Simulation summary

With DFT (r2SCAN), we obtain for intermetallic Mn<sub>6</sub>Co<sub>5</sub>Ga [Cm, no. 8] a maximum local moment m<sub>max</sub> of 3.41 μB, a volume magnetization μ<sub>0M</sub> of 1.47 T, an absolute spin polarisation at the Fermi level of 89 % and a lowest energy among non-FM spin configurations, referenced to FM of -114 meV per magnetic atom.
With B3LYP, we obtain for Cu<sub>7</sub>PtP<sub>8</sub>N<sub>16</sub> [I-4, no. 82] a maximum local moment m<sub>max</sub> of 0.54 μB, a volume magnetization μ<sub>0M</sub> of 0.00 T and a lowest energy among non-FM spin configurations, referenced to FM of -3 meV per magnetic atom.
Calculations on the aluminum zirconium nitride Al<sub>35</sub>ZrN<sub>36</sub> [P3m1, no. 156] with DFT (r2SCAN) (remark: the magnetic order is undecided) yield a maximum local moment m<sub>max</sub> of 0.27 μB and a volume magnetization μ<sub>0M</sub> of 0.02 T.
With r²SCAN+rVV10, we obtain for the niobium chromium carbide Nb<sub>2</sub>Cr<sub>2</sub>C<sub>3</sub> [C2/m, no. 12] a maximum local moment m<sub>max</sub> of 1.17 μB, a volume magnetization μ<sub>0M</sub> of 0.00 T, an absolute spin polarisation at the Fermi level of 0.00 % and a lowest energy among non-FM spin configurations, referenced to FM of -45 meV per magnetic atom.